First-principles data

Formula  Symmetry  Case  Theory  Electron affinity [eV]
(1 1 0)-oriented Ba$_2$PN$_3$ surface  Cmcm, No. 63  thickness t = 16.4 Å  HSE06  1.30